Calculated properties

With r2SCAN, we obtain for Ba2AgF8 in Immm an E_hull of 40 meV per atom, a cohesive energy E_c of 4.01 eV/atom and a ρ of 5.26 g/cm^3.